First-principles data

- W on Al sites at the coincidence-matched interface of bilayer graphene with Al3Sc(111), most stable site, one solute atom per 0.87 nm², matched at 3:16 surface cells, rotated by 30°, graphene strained by 1.8% and 1.8%: r2SCAN+rVV10 (remark: an idealized interface, with no sites tried inside the graphene) nearest Al neighbor distance of the W solute 2.80 angstrom, nearest Sc neighbor distance of the W solute 2.86 angstrom, q_Bader of the W solute -1.92 e, Voronoi volume of the W solute 16.3 Å3